Calculated properties

Crystal	Case	Method	Remark	Atomic s spin population ρ_s in the PAW sphere [electrons]	l = 1 projected spin population in the atom's PAW augmentation sphere [electrons]	Atomic d spin population ρ_d within the PAW radius [electrons]
amorphous InGaZnO4 (cooled at 3 K/ps)	Zn atom (neighbours O at 1.92, 1.94 and 1.95 Å; nearest metal Ga at 2.89 Å; 1.7 Å from the defect) at an O vacancy (charge +1; the missing O was bonded to 2 Ga and 1 Zn; nearest metals Ga at 1.6 Å, Zn at 1.7 Å, Ga at 2.1 Å, Zn at 3.6 Å and Zn at 3.6 Å)	r²SCAN	a learned potential made the glass; this form is never the stable one in HSE06	0.029	0.040	0.012